First-principles data

According to DFT (PBEsol), MgZn2O3 in Imm2, no. 44 (remark: without LO-TO splitting) has a top optical phonon of 534 cm⁻¹.